Relaxed structures from a DFT study of F on O's site next to Mg on Si's site in SiO2 (P3221)

They can include metastable forms and reference structures, such as a clean host or a free molecule. Learned potentials proposed many of the starting structures, and made any amorphous part.

A periodic cell (FMgO95Si47, net moment 1 μB), relaxed in HSE06:
144
Lattice="-12.4556 4.3147 0 -2.4911 -12.9442 0 7.4733 4.3147 10.9336" pbc="T T T"
Si -6.12 -10.657 0.012
Mg -13.697 -6.412 0.031
Si -3.729 -6.311 -0.001
Si -11.186 -2.13 0.005
Si -1.208 -2.056 0.02
O -2.262 -6.143 0.639
O -4.7 -10.389 0.706
O -7.202 -6.09 0.727
O -9.783 -1.84 0.742
O -4.769 -1.833 0.721
O -12.243 2.525 0.718
O -7.236 2.508 0.692
O -11.922 -5.873 0.757
O -9.634 -6.937 1.129
O -12.266 -2.633 1.096
O -7.269 -2.527 1.087
O -2.277 -2.514 1.141
O -9.736 1.821 1.097
O -4.726 1.845 1.112
O -4.734 -6.803 1.153
O -2.253 -11.114 1.491
Si -1.23 -6.626 1.792
Si -8.668 -2.258 1.828
Si -3.708 -2.293 1.848
Si -11.159 2.051 1.808
Si -6.161 2.066 1.804
Si -3.729 -10.863 1.938
Si -10.982 -6.614 1.923
Si -6.161 -6.573 1.864
O -1.761 -7.987 2.469
O -11.672 -7.939 2.479
O -6.655 -7.947 2.537
O -4.173 -3.68 2.532
O -11.626 0.665 2.491
O -6.622 0.694 2.515
O -1.907 0.738 2.541
O -9.114 -3.625 2.561
O -1.053 -5.456 2.889
O -8.505 -1.092 2.931
O 1.418 -1.121 2.941
O -6.059 3.224 2.927
O -6.052 -5.439 3.001
O -3.62 -1.175 3.007
O -3.762 -9.68 3.066
O -10.879 -5.506 3.067
Si -7.592 -8.648 3.65
Si -2.683 -8.637 3.639
Si -0.112 -4.35 3.598
Si -7.555 0.006 3.635
Si -10.117 4.319 3.618
Si -9.986 -4.317 3.718
Si -5.109 -4.322 3.682
Si -2.697 -0.038 3.686
O -3.504 -7.441 4.327
O -6.045 -3.194 4.346
O -1.034 -3.242 4.313
O -8.494 1.112 4.34
O -8.525 -7.533 4.354
O -10.978 -3.255 4.394
O 1.435 1.1 4.357
O -3.639 0.993 4.491
O -1.711 -9.328 4.732
O 0.82 -5.052 4.713
O -1.644 -0.712 4.708
O -9.147 3.639 4.71
O -9.025 -4.982 4.819
O -4.202 -4.984 4.838
O -6.623 -0.678 4.759
O -4.178 3.573 4.756
Si -1.15 -2.068 5.417
Si -8.641 2.294 5.424
Si -8.626 -6.393 5.495
Si -3.674 -6.357 5.497
Si 1.301 -6.383 5.474
Si -6.154 -2.045 5.475
Si -3.699 2.233 5.512
Si 1.281 2.268 5.455
O 0.284 -1.806 6.114
O -7.213 2.622 6.101
O -7.206 -6.2 6.209
O -2.261 -6.074 6.211
O -9.748 -1.773 6.202
O -4.735 -1.827 6.201
O -2.269 2.497 6.2
O 2.704 2.547 6.163
O -2.204 -2.509 6.542
O -4.722 -6.95 6.569
O 0.221 -6.847 6.572
O -7.254 -2.48 6.571
O 2.78 -2.484 6.577
O 0.227 1.791 6.58
O -7.256 6.127 6.572
O -4.757 1.851 6.67
Si -6.124 -6.67 7.31
Si -1.187 -6.567 7.304
Si -8.666 -2.263 7.294
Si -3.63 -2.336 7.27
Si 1.334 -2.243 7.256
Si -1.189 2.038 7.307
Si -6.213 2.141 7.265
Si 3.777 2.086 7.277
O -4.007 -3.777 7.871
O -6.796 0.767 7.893
O -1.679 -7.931 8.001
O 3.316 -7.937 8
O 0.865 -3.617 7.957
O -1.661 0.666 8.013
O 3.3 0.72 7.988
O -4.157 4.923 8.021
O -5.938 -5.526 8.405
O -0.999 -5.421 8.42
O 3.897 -5.423 8.439
O -3.493 -1.197 8.419
O 1.443 -1.09 8.383
O -6.128 3.237 8.438
O -1.042 3.191 8.426
O 3.912 3.242 8.392
Si -5.034 -4.327 9.016
Si -7.765 0.15 8.992
Si 2.371 -8.621 9.118
Si -0.052 -4.311 9.092
Si -2.596 -0.054 9.113
Si 2.351 0.037 9.096
Si -5.125 4.29 9.143
Si -0.121 4.319 9.118
O -5.931 -3.146 9.509
O 3.767 -3.111 9.746
O 1.454 -7.506 9.827
O -0.981 -3.195 9.792
O -3.554 1.041 9.81
O 1.396 1.138 9.776
O -6.038 5.41 9.846
O -1.072 5.415 9.811
O -4.125 -4.981 10.207
O 0.89 -4.979 10.213
F -6.774 -0.39 10.16
O 0.821 3.649 10.247
O 5.779 3.607 10.228
O -1.673 -0.715 10.267
O 3.263 -0.619 10.261
O -4.222 3.547 10.251
Si -1.126 -2.072 10.928
Si 1.286 2.266 10.926
Si -1.19 6.594 10.91

A periodic cell (FMgO95Si47, charge -1), relaxed in HSE06:
144
Lattice="-12.4556 4.3147 0 -2.4911 -12.9442 0 7.4733 4.3147 10.9336" pbc="T T T"
Si -13.661 -6.398 0.015
Si -6.132 -2.056 0.048
Si -1.15 -2.014 0.02
Si -11.196 -2.027 0.093
O -2.222 -6.25 0.649
O -12.157 2.626 0.619
O -7.161 2.569 0.645
O -4.743 -10.432 0.682
O -12.239 -6.13 0.722
O -7.262 -6.094 0.701
O -9.744 -1.769 0.753
O -4.722 -1.77 0.774
O -2.28 -11.172 1.127
O -9.742 -6.842 1.118
O -4.766 -6.831 1.089
O -7.235 -2.495 1.139
O -4.726 1.777 1.082
O -9.654 1.933 1.067
O -12.231 -2.583 1.183
O -2.202 -2.451 1.169
Si -3.716 -10.947 1.822
Si -11.163 -6.584 1.83
Si -6.174 -6.545 1.804
Si -8.662 -2.236 1.842
Si -11.128 2.028 1.751
Si -6.145 2.071 1.79
Si -1.252 -6.754 1.869
Si -3.63 -2.237 1.883
O -1.769 -8.243 2.323
O -11.579 0.641 2.284
O -11.635 -7.937 2.55
O -6.652 -7.902 2.53
O -9.126 -3.616 2.54
O -4.107 -3.639 2.515
O -1.734 0.617 2.473
O -6.68 0.724 2.496
O -11.006 -5.418 2.937
O -6.03 -5.376 2.905
O 1.441 -1.126 2.902
O -5.995 3.214 2.919
O -3.64 -9.868 3.018
O -8.514 -1.102 2.975
O -3.558 -1.12 3.045
O -1.291 -5.835 3.123
Mg -0.398 -4.257 3.502
Si -2.636 -8.735 3.588
Si -7.59 -8.602 3.636
Si -10.066 -4.322 3.636
Si -5.047 -4.321 3.63
Si -7.575 0.02 3.641
Si -10.104 4.276 3.628
Si -2.638 0.043 3.689
O -3.531 -7.59 4.292
O -8.562 -7.507 4.31
O -11.016 -3.22 4.343
O -5.954 -3.196 4.345
O 1.413 1.059 4.349
O -3.603 1.21 4.267
O -1.333 -2.988 4.447
O -8.504 1.097 4.385
O -1.682 -9.366 4.733
O -4.165 -5.068 4.744
O -6.614 -0.676 4.734
O -9.145 -4.998 4.776
O -9.153 3.614 4.756
O -4.189 3.693 4.798
F 0.931 -5.054 4.88
O -1.734 -0.446 4.925
Si -3.665 -6.441 5.413
Si -6.104 -2.028 5.443
Si 1.352 -6.46 5.518
Si -8.674 -6.382 5.46
Si -1.25 -1.888 5.535
Si 1.271 2.217 5.456
Si -8.682 2.263 5.483
Si -3.707 2.299 5.452
O -7.253 -6.158 6.177
O -2.274 -6.182 6.182
O -9.677 -1.871 6.174
O -4.701 -1.704 6.154
O 0.234 -1.662 6.187
O -7.275 2.544 6.217
O -2.291 2.533 6.185
O 2.692 2.493 6.172
O -4.758 -6.906 6.519
O 0.244 -6.838 6.596
O -7.169 -2.523 6.559
O 2.689 -2.516 6.581
O -4.779 1.814 6.558
O 0.199 1.776 6.577
O -7.264 6.096 6.559
O -2.198 -2.247 6.816
Si -6.148 -6.598 7.273
Si -1.196 -6.593 7.294
Si -8.584 -2.3 7.285
Si 1.266 -2.207 7.281
Si -3.695 -2.126 7.346
Si -6.179 2.084 7.307
Si -1.219 2.053 7.291
Si 3.777 2.055 7.278
O -1.615 -7.97 8.009
O -9.072 -3.66 7.99
O 0.766 -3.587 7.961
O -4.197 -3.524 7.962
O -6.647 0.719 8.023
O -1.728 0.713 8.022
O 3.31 0.706 8.016
O -4.137 5.023 8.055
O -5.979 -5.4 8.339
O -1.062 -5.419 8.389
O 3.967 -5.441 8.374
O 1.453 -1.102 8.447
O -6.024 3.246 8.41
O -1.036 3.213 8.402
O 3.933 3.241 8.36
O -3.711 -0.996 8.502
Si 2.39 -8.626 9.089
Si -5.073 -4.289 9.072
Si -0.134 -4.301 9.091
Si -7.584 -0.014 9.112
Si 2.408 -0.013 9.144
Si -0.083 4.295 9.117
Si -2.668 0.046 9.154
Si -5.102 4.338 9.158
O 1.455 -7.49 9.747
O -6.039 -3.252 9.842
O 3.87 -3.272 9.795
O -1.07 -3.219 9.825
O -6.055 5.447 9.834
O -0.995 5.424 9.804
O 1.494 1.079 9.894
O -3.549 1.17 9.873
O -4.053 -4.974 10.112
O 0.818 -4.998 10.197
O -6.663 -0.729 10.22
O -1.716 -0.698 10.227
O 3.378 -0.723 10.213
O 0.853 3.598 10.231
O 5.765 3.637 10.237
O -4.211 3.638 10.296
Si 1.312 -6.364 10.896
Si -1.212 -2.055 10.929
Si 3.812 -2.108 10.917
Si -1.121 6.626 10.88

A periodic cell (FMgO95Si47, net moment 1 μB), relaxed in DD-r2SCAN (41.7% exact exchange):
144
Lattice="-12.2604 4.2471 0 -2.4521 -12.7414 0 7.3562 4.2471 10.7833" pbc="T T T"
Si -6.008 -10.465 0.012
Si -10.998 -2.063 0
Si -1.171 -1.998 0.006
O -2.187 -6.031 0.599
O -7.083 2.512 0.635
O -4.576 -10.236 0.667
O -7.05 -5.984 0.68
O -11.711 -5.758 0.727
O -9.578 -1.802 0.683
O -4.648 -1.781 0.668
O -11.999 2.481 0.662
O -9.456 -6.81 1.142
O -12.029 -2.569 1.118
O -7.102 -2.485 1.11
O -2.195 -2.472 1.145
O -9.531 1.803 1.127
O -4.616 1.827 1.128
O -4.619 -6.696 1.159
O -2.161 -10.938 1.5
Si -6.053 -6.483 1.831
Si -1.201 -6.525 1.769
Si -3.633 -2.265 1.811
Si -8.518 -2.241 1.798
Si -10.97 2.005 1.784
Si -6.062 2.034 1.769
Si -3.64 -10.719 1.907
Si -10.804 -6.519 1.917
O -1.749 -7.886 2.401
O -11.518 -7.832 2.423
O -11.461 0.626 2.431
O -6.562 0.663 2.425
O -6.574 -7.851 2.462
O -8.995 -3.607 2.482
O -4.124 -3.647 2.453
O -1.859 0.679 2.473
O -1.068 -5.389 2.888
O -8.398 -1.111 2.926
O 1.363 -1.126 2.931
O -5.994 3.149 2.92
O -3.716 -9.561 3.042
O -5.976 -5.38 2.984
O -3.579 -1.178 2.986
O -10.747 -5.432 3.063
Si -7.507 -8.493 3.596
Si -2.664 -8.493 3.581
Si -0.144 -4.263 3.555
Si -5.047 -4.245 3.62
Si -7.466 0.016 3.575
Si -2.679 -0.022 3.63
Si -9.996 4.263 3.574
Si -9.862 -4.231 3.666
O -8.43 -7.353 4.241
O -3.48 -7.281 4.218
O -5.967 -3.097 4.24
O -1.054 -3.126 4.209
O -8.394 1.134 4.245
O -10.831 -3.136 4.287
O 1.374 1.123 4.282
O -3.612 1.054 4.355
O -1.705 -9.13 4.7
O 0.765 -4.909 4.704
O -6.527 -0.613 4.709
O -1.671 -0.646 4.709
O -9.029 3.627 4.679
O -4.148 3.587 4.735
O -4.149 -4.859 4.792
O -8.915 -4.844 4.791
Si -8.501 2.284 5.35
Si -8.482 -6.256 5.412
Si -3.601 -6.23 5.408
Si 1.288 -6.242 5.404
Si -6.043 -1.981 5.386
Si -1.136 -2.004 5.351
Si -3.636 2.238 5.425
Si 1.27 2.269 5.39
O 0.309 -1.764 5.999
O 2.708 2.524 6.044
O -7.064 2.58 5.988
O -7.044 -6.097 6.067
O -2.175 -5.974 6.079
O -4.617 -1.789 6.077
O -9.554 -1.722 6.084
O -2.196 2.471 6.072
O -4.599 -6.838 6.501
O 0.266 -6.739 6.525
O -2.131 -2.485 6.498
O -7.103 -2.434 6.493
O 2.768 -2.438 6.519
O 0.265 1.793 6.541
O -7.095 6.036 6.517
O -4.644 1.817 6.598
Si -6.018 -6.594 7.192
Si -1.158 -6.482 7.202
Si -3.571 -2.321 7.173
Si -8.516 -2.241 7.189
Si 1.314 -2.22 7.157
Si -1.17 2.006 7.209
Si 3.731 2.038 7.176
Si -6.104 2.081 7.161
O -3.989 -3.75 7.74
O -6.7 0.71 7.75
O 3.235 -7.847 7.841
O 0.823 -3.592 7.815
O 3.224 0.671 7.832
O -4.121 4.796 7.848
O -1.683 -7.842 7.851
O -1.664 0.633 7.866
O -5.876 -5.496 8.322
O -1.012 -5.371 8.344
O -3.465 -1.213 8.34
O 1.386 -1.1 8.303
O -1.078 3.128 8.349
O 3.828 3.152 8.32
O 3.818 -5.372 8.357
O -6.056 3.141 8.353
Si -5.023 -4.255 8.884
Si -7.657 0.14 8.868
Si 2.311 -8.479 8.989
Si -0.079 -4.24 8.971
Si -2.585 -0.046 8.985
Si 2.287 0.042 8.966
Si -5.07 4.225 9.003
Si -0.159 4.268 8.993
O -5.937 -3.076 9.299
O -0.997 -3.11 9.63
O 3.701 -3.028 9.583
O -3.533 1.063 9.644
O 1.356 1.17 9.605
O -1.081 5.401 9.635
O 1.409 -7.345 9.655
O -5.965 5.371 9.655
F -6.676 -0.354 10.043
O 0.863 -4.854 10.106
O -4.127 -4.835 10.111
O 3.193 -0.571 10.142
O -4.17 3.542 10.135
O 0.769 3.64 10.139
O 5.678 3.602 10.118
O -1.669 -0.659 10.153
Mg -6.136 -2.065 10.779
Si -1.103 -2.011 10.777
Si 3.701 -1.941 10.777
Si 1.278 2.265 10.772
Si -1.17 6.543 10.759

A periodic cell (FMgO95Si47, charge -1), relaxed in DD-r2SCAN (41.7% exact exchange):
144
Lattice="-12.2604 4.2471 0 -2.4521 -12.7414 0 7.3562 4.2471 10.7833" pbc="T T T"
Si -13.43 -6.277 0.014
Si -8.529 -6.253 0.004
Si -6.022 -2.001 0.049
Si -1.113 -1.971 0.024
Si -11.004 -1.982 0.091
O -4.615 -10.276 0.645
O -2.139 -6.149 0.615
O -7.001 2.521 0.605
O -11.916 2.561 0.589
O -11.995 -6.034 0.672
O -7.092 -6.003 0.656
O -9.541 -1.752 0.702
O -4.6 -1.739 0.729
O -2.19 -11.012 1.147
O -4.636 -6.739 1.123
O -4.602 1.751 1.117
O -9.449 1.877 1.1
O -9.536 -6.731 1.152
O -11.992 -2.545 1.205
O -7.071 -2.474 1.16
O -2.125 -2.415 1.187
Si -10.931 1.952 1.736
Si -3.632 -10.801 1.801
Si -1.212 -6.665 1.846
Si -10.975 -6.503 1.809
Si -6.059 -6.472 1.787
Si -8.51 -2.235 1.815
Si -6.036 2.014 1.774
Si -3.558 -2.217 1.862
O -11.396 0.566 2.228
O -1.745 -8.14 2.275
O -1.711 0.571 2.423
O -6.591 0.667 2.435
O -11.477 -7.858 2.474
O -6.57 -7.827 2.464
O -9.004 -3.612 2.466
O -4.064 -3.611 2.457
O -10.869 -5.372 2.94
O -5.955 -5.335 2.906
O 1.402 -1.167 2.903
O -5.938 3.127 2.921
O -3.586 -9.745 3.003
O -8.397 -1.135 2.969
O -3.526 -1.124 3.032
O -1.292 -5.771 3.105
Si -2.607 -8.595 3.543
Mg -0.41 -4.198 3.458
Si -7.502 -8.471 3.591
Si -9.939 -4.254 3.588
Si -4.991 -4.254 3.587
Si -7.482 0.012 3.594
Si -2.615 0.043 3.644
Si -9.971 4.202 3.578
O -3.503 -7.446 4.204
O -8.449 -7.349 4.222
O -10.861 -3.118 4.245
O -3.562 1.224 4.184
O -5.891 -3.116 4.26
O -1.333 -2.895 4.338
O -8.405 1.111 4.286
O 1.365 1.074 4.252
O -1.665 -9.181 4.704
O -4.112 -4.954 4.718
O -6.535 -0.63 4.714
O -9.029 3.596 4.728
O -9.033 -4.88 4.752
O -4.152 3.667 4.77
F 0.886 -4.927 4.854
O -1.726 -0.404 4.892
Si -3.591 -6.325 5.34
Si -8.524 -6.257 5.39
Si 1.343 -6.328 5.437
Si -6.001 -1.98 5.378
Si -8.535 2.243 5.407
Si 1.267 2.198 5.382
Si -3.634 2.282 5.384
Si -1.218 -1.842 5.454
O -4.586 -1.685 6.047
O -2.189 -6.09 6.068
O -7.09 -6.046 6.055
O -9.483 -1.823 6.053
O 0.269 -1.643 6.07
O 2.699 2.443 6.056
O -7.111 2.496 6.088
O -2.21 2.504 6.07
O -4.638 -6.805 6.467
O 0.289 -6.736 6.542
O -7.019 -2.486 6.515
O 2.691 -2.479 6.53
O 0.24 1.743 6.523
O -4.654 1.775 6.511
O -7.096 5.996 6.515
O -2.124 -2.239 6.739
Si -6.04 -6.52 7.173
Si -1.16 -6.521 7.199
Si -8.448 -2.286 7.189
Si 1.256 -2.198 7.186
Si -3.618 -2.132 7.244
Si -6.072 2.017 7.206
Si -1.188 1.999 7.195
Si 3.735 1.987 7.185
O -8.974 -3.646 7.837
O 0.732 -3.575 7.82
O -4.138 -3.528 7.818
O -1.603 -7.897 7.869
O 3.243 0.632 7.866
O -6.572 0.651 7.867
O -1.725 0.661 7.88
O -4.11 4.896 7.895
O -5.906 -5.366 8.274
O -1.064 -5.382 8.318
O 3.87 -5.404 8.312
O -5.965 3.142 8.336
O -1.042 3.121 8.331
O 3.846 3.13 8.301
O 1.399 -1.127 8.372
O -3.658 -1.04 8.417
Si 2.329 -8.504 8.973
Si -5.016 -4.227 8.953
Si -0.152 -4.243 8.973
Si -7.494 -0.019 8.99
Si -2.648 0.036 9.031
Si 2.344 -0.017 9.021
Si -0.107 4.228 8.997
Si -5.05 4.258 9.029
O 1.409 -7.357 9.599
O 3.793 -3.176 9.629
O -1.004 5.388 9.624
O -5.969 -3.155 9.66
O -1.076 -3.144 9.669
O 1.45 1.113 9.708
O -3.525 1.171 9.707
O -5.981 5.386 9.672
O -4.021 -4.85 10.036
O 0.798 -4.891 10.092
O -6.579 -0.675 10.122
O -1.698 -0.653 10.125
O 3.293 -0.673 10.125
O 0.808 3.589 10.145
O 5.68 3.614 10.127
O -4.153 3.609 10.175
Si -1.09 6.54 10.738
Si 1.311 -6.252 10.757
Si 3.769 -2.054 10.777

A periodic cell (FMgO95Si47, net moment 1 μB), relaxed in HSEsol:
144
Lattice="-12.3311 4.2716 0 -2.4662 -12.8149 0 7.3987 4.2716 10.8366" pbc="T T T"
Si -6.048 -10.526 0.012
Mg -13.557 -6.324 0.026
Si -11.068 -2.081 0
Si -1.185 -2.009 0.014
O -2.209 -6.066 0.598
O -7.126 2.512 0.645
O -4.609 -10.285 0.671
O -7.098 -6.017 0.687
O -11.785 -5.801 0.728
O -9.648 -1.807 0.695
O -4.683 -1.793 0.677
O -12.077 2.505 0.672
O -9.511 -6.865 1.142
O -12.112 -2.595 1.114
O -7.155 -2.501 1.108
O -9.594 1.807 1.125
O -4.643 1.833 1.134
O -4.653 -6.738 1.164
O -2.216 -2.484 1.157
O -2.189 -11.013 1.508
Si -1.216 -6.562 1.773
Si -6.093 -6.519 1.841
Si -3.662 -2.276 1.825
Si -8.574 -2.248 1.807
Si -11.037 2.021 1.792
Si -6.095 2.042 1.783
Si -3.675 -10.774 1.919
Si -10.879 -6.557 1.899
O -11.574 -7.885 2.429
O -1.766 -7.927 2.416
O -11.523 0.63 2.439
O -6.585 0.662 2.448
O -6.607 -7.897 2.478
O -4.148 -3.668 2.469
O -9.043 -3.624 2.495
O -1.889 0.692 2.484
O -1.076 -5.414 2.892
O -8.447 -1.111 2.936
O 1.374 -1.131 2.944
O -6.026 3.168 2.934
O -6.014 -5.409 2.999
O -3.608 -1.184 3.006
O -3.744 -9.61 3.058
O -10.811 -5.466 3.06
Si -7.542 -8.549 3.615
Si -2.68 -8.543 3.603
Si -5.076 -4.272 3.64
Si -0.139 -4.292 3.566
Si -7.503 0.013 3.596
Si -10.042 4.285 3.586
Si -9.92 -4.263 3.673
Si -2.695 -0.027 3.651
O -1.056 -3.156 4.232
O -8.472 -7.41 4.274
O -3.505 -7.334 4.254
O -10.902 -3.172 4.305
O -6.007 -3.127 4.269
O -8.439 1.133 4.269
O 1.389 1.125 4.297
O -3.636 1.04 4.397
O -1.709 -9.188 4.718
O 0.779 -4.949 4.713
O -1.663 -0.655 4.717
O -6.565 -0.626 4.736
O -9.073 3.644 4.698
O -8.969 -4.885 4.803
O -4.169 -4.891 4.814
O -4.159 3.596 4.752
Si -8.534 -6.298 5.44
Si -3.628 -6.268 5.442
Si 1.292 -6.291 5.422
Si -6.081 -2.001 5.417
Si -1.137 -2.02 5.371
Si -8.548 2.294 5.375
Si 1.278 2.275 5.41
Si -3.656 2.243 5.457
O 0.313 -1.775 6.027
O -7.104 2.601 6.014
O -7.094 -6.117 6.106
O -2.194 -6.004 6.114
O -4.648 -1.8 6.108
O -9.612 -1.742 6.105
O -2.21 2.485 6.106
O 2.719 2.541 6.074
O -4.636 -6.866 6.543
O 0.262 -6.782 6.548
O -7.145 -2.453 6.534
O -2.144 -2.497 6.521
O 2.786 -2.455 6.549
O -7.142 6.068 6.548
O -4.673 1.832 6.638
O 0.264 1.791 6.563
Si -6.059 -6.607 7.238
Si -1.165 -6.514 7.236
Si -3.587 -2.327 7.205
Si -8.57 -2.248 7.221
Si 1.325 -2.229 7.191
Si -1.172 2.016 7.242
Si -6.142 2.106 7.197
Si 3.749 2.056 7.211
O -3.991 -3.767 7.779
O -6.737 0.727 7.792
O -1.683 -7.883 7.893
O 3.263 -7.885 7.891
O 0.84 -3.61 7.855
O -1.661 0.637 7.91
O 3.249 0.682 7.877
O -4.14 4.85 7.906
O 1.397 -1.099 8.337
O -5.917 -5.489 8.363
O -1.013 -5.393 8.378
O 3.831 -5.388 8.385
O -3.48 -1.208 8.37
O -1.072 3.147 8.383
O -6.094 3.179 8.387
O 3.849 3.183 8.353
Si -5.023 -4.271 8.936
Si -7.709 0.152 8.906
Si 2.327 -8.525 9.035
Si -0.073 -4.262 9.012
Si -2.593 -0.046 9.03
Si 2.303 0.045 9.01
Si -0.149 4.29 9.035
Si -5.098 4.257 9.052
O -5.917 -3.072 9.38
O 3.706 -3.043 9.626
O 1.415 -7.39 9.706
O -1.001 -3.128 9.672
O -3.55 1.066 9.691
O 1.36 1.171 9.653
O -6.007 5.397 9.717
O -1.088 5.414 9.687
F -6.729 -0.352 10.091
O -4.124 -4.877 10.153
O 0.869 -4.883 10.155
O -1.673 -0.664 10.203
O 3.211 -0.571 10.193
O -4.195 3.558 10.183
O 5.711 3.621 10.168
O 0.787 3.659 10.185
Si -1.113 -2.028 10.828
Si 3.713 -1.953 10.829
Si 1.282 2.273 10.825
Si -1.174 6.564 10.813

A periodic cell (FMgO95Si47, charge -1), relaxed in HSEsol:
144
Lattice="-12.3311 4.2716 0 -2.4662 -12.8149 0 7.3987 4.2716 10.8366" pbc="T T T"
Si -13.51 -6.318 0.015
Si -8.582 -6.293 0.004
Si -1.12 -1.984 0.024
Si -11.071 -1.996 0.095
Si -6.058 -2.018 0.053
O -2.156 -6.186 0.616
O -7.047 2.539 0.611
O -11.99 2.589 0.591
O -4.649 -10.333 0.651
O -12.071 -6.065 0.68
O -7.141 -6.034 0.664
O -9.603 -1.757 0.713
O -4.632 -1.748 0.74
O -2.21 -11.078 1.15
O -4.67 -6.781 1.123
O -4.636 1.755 1.115
O -9.511 1.889 1.102
O -9.599 -6.776 1.153
O -12.068 -2.561 1.211
O -7.119 -2.488 1.166
O -2.139 -2.43 1.192
Si -11 1.97 1.742
Si -3.657 -10.859 1.81
Si -11.041 -6.538 1.818
Si -6.096 -6.504 1.795
Si -8.562 -2.242 1.827
Si -6.072 2.029 1.781
Si -1.226 -6.702 1.856
Si -3.578 -2.226 1.873
O -11.469 0.577 2.237
O -1.753 -8.19 2.284
O -1.717 0.575 2.436
O -6.625 0.675 2.449
O -11.537 -7.901 2.491
O -6.6 -7.866 2.481
O -9.05 -3.627 2.486
O -4.075 -3.631 2.472
O -5.987 -5.357 2.915
O 1.408 -1.166 2.914
O -5.968 3.15 2.931
O -3.61 -9.798 3.017
O -10.929 -5.399 2.951
O -8.447 -1.133 2.984
O -3.545 -1.126 3.048
O -1.306 -5.802 3.121
Mg -0.42 -4.219 3.467
Si -2.619 -8.647 3.558
Si -7.538 -8.52 3.609
Si -9.99 -4.281 3.607
Si -5.01 -4.279 3.604
Si -7.519 0.013 3.613
Si -10.024 4.225 3.595
Si -2.624 0.044 3.663
O -3.522 -7.495 4.226
O -8.499 -7.4 4.246
O -3.582 1.227 4.205
O -10.926 -3.149 4.271
O -5.919 -3.139 4.283
O -8.45 1.111 4.314
O 1.372 1.072 4.276
O -1.347 -2.917 4.362
O -1.67 -9.238 4.724
O -4.128 -4.986 4.738
O -6.564 -0.637 4.733
O -9.076 3.614 4.748
O -9.077 -4.914 4.772
O -4.169 3.686 4.792
F 0.894 -4.966 4.868
O -1.731 -0.405 4.918
Si -3.613 -6.366 5.366
Si -8.576 -6.3 5.417
Si -6.035 -1.995 5.403
Si 1.271 2.206 5.407
Si -8.586 2.254 5.436
Si -3.658 2.291 5.41
Si 1.349 -6.372 5.465
Si -1.229 -1.855 5.481
O -7.138 -6.084 6.089
O -2.206 -6.123 6.1
O -9.541 -1.834 6.084
O -4.616 -1.688 6.079
O 0.265 -1.651 6.101
O -7.16 2.517 6.125
O -2.229 2.52 6.105
O 2.707 2.46 6.088
O -4.669 -6.847 6.494
O -7.063 -2.505 6.54
O -4.689 1.781 6.538
O -7.145 6.025 6.543
O 0.287 -6.779 6.574
O 2.7 -2.496 6.56
O 0.234 1.748 6.551
O -2.139 -2.247 6.776
Si -6.075 -6.554 7.208
Si -1.168 -6.554 7.235
Si -8.496 -2.296 7.222
Si 1.26 -2.205 7.221
Si -6.108 2.036 7.242
Si -1.197 2.013 7.23
Si 3.752 2.004 7.219
Si -3.641 -2.136 7.282
O -1.606 -7.939 7.912
O -9.016 -3.664 7.878
O 0.742 -3.591 7.862
O -4.158 -3.541 7.86
O 3.266 0.643 7.911
O -6.602 0.662 7.913
O -1.729 0.668 7.924
O -4.122 4.929 7.942
O -5.939 -5.387 8.307
O 3.896 -5.429 8.345
O 3.867 3.159 8.334
O -1.07 -5.405 8.354
O 1.407 -1.125 8.41
O -1.045 3.144 8.368
O -5.994 3.169 8.374
O -3.684 -1.035 8.458
Si 2.347 -8.551 9.014
Si -5.04 -4.251 8.996
Si -0.148 -4.267 9.017
Si -7.532 -0.02 9.034
Si -0.101 4.251 9.043
Si -2.659 0.037 9.077
Si 2.362 -0.018 9.066
Si -5.072 4.284 9.076
O 1.418 -7.402 9.645
O -6.002 -3.183 9.715
O -1.082 -3.169 9.719
O 3.811 -3.206 9.678
O -6.014 5.412 9.723
O -1.009 5.408 9.678
O 1.459 1.109 9.767
O -3.543 1.174 9.762
O -4.035 -4.884 10.076
O 0.807 -4.922 10.139
O -6.612 -0.684 10.168
O -1.704 -0.661 10.172
O 3.321 -0.683 10.168
O -4.172 3.628 10.227
O 0.822 3.604 10.19
O 5.713 3.632 10.174
Si 1.315 -6.292 10.808
Si 3.788 -2.073 10.828
Si -1.099 6.572 10.791
